Calculated properties

Calculations on oxygen-site nitrogen (site 2 of 3) in O8Ti3Zr (C222) (1 in 24) with PBEsol0 (remark: doubtful) yield a calculated widest gap near the Fermi level of 3.094 eV.
Calculations on the (11-20) surface of MgCdSSe (P3m1) (4.2 Å film) with r2SCAN yield an electron affinity of 3.4 eV.
Calculations on the (11-20) surface of NbVC (P3m1) (4.5 Å film) with WC (remark: doubtful: it includes the strain energy of another functional's geometry) yield a surface energy of 3.4 J/m2.
Calculations on a (100) film of Cu3In2AlO6 (about 14 Å thick (on the ordered crystal's own axes), with S for the outermost O) with optB86b-vdW yield a work function of 5.0 eV.
Calculations on a MgSe2Zn(11-20) slab (P3m1) (8.2 Å film) with PET-OMAD-S (machine-learned potential) yield a surface energy of 0.4 J/m2.
With SevenNet-l3i5 (machine-learned potential), we obtain for InGa2AlSbAs3 (Cm) a bulk modulus of 53 GPa.
Calculations on the neutral calcium self-interstitial in B4C4CaPb (I422) (40-atom cell, from the pure elements) with PET-MAD-S 1.6 (machine-learned potential) yield a formation energy of 1.6 eV.
Calculations on CoGe3Pd2Ti3 (Amm2) with SevenNet-l3i5 (machine-learned potential) yield a volume of 15 Å³/atom.